Simulation summary

compound & space group & system & functional & solution enthalpy ΔH$_{sol}$ of strontium [eV] & ΔH$_{sol}$(Sr) at saturation [eV] & volume change per Sr solute atom [Å3] \\
\hline
Sc$_2$Hf$_3$N$_4$ & P$\bar{3}$m1 & dilute Sr solute & r2SCAN meta-GGA & 2.97 & 2.97 & 11.1 \\
AlB2-type TaB2 & P6/mmm & dilute Sr solute & r2SCAN meta-GGA & 1.81 & 2.76 & 9.3 \\